First-principles data

We ran r²SCAN on cesium tantalate (#227) and found that its magnetic moment is 0.0 μB per atom. We ran r2SCAN+rVV10 on CsCuO2 (#63) and found that its formation energy is -1.2 eV per atom. When AlLi3Pd (#160) is calculated with r²SCAN, the volume is 15 Å³ per atom. We ran r2SCAN, from the optical spectrum on IrPTh (#187) and found that its plasma energy of the free electrons is 3.04 eV.